First-principles data

compound; symmetry; case; theory; calculated band gap [eV]
C6HI2N3O6; C2, #5; pressurized to 1.5 GPa; evGW0@PBEsol; 4.2